Computed values

## Al3 As5 Ga2 (Cm)
r2SCAN meta-GGA results
m_e*: 0.10 m0

## YSc4AlN6 (Pm)
mBJ results
m_e*: 0.35 m0

## Ga1 In2 O6 Sc1 (P-6m2)
DFT (PBE) results
m_e*: 0.23 m0

## Ge2 Hf1 O8 Zr1 (I-4m2)
DFT-LDA results
m_e*: 0.53 m0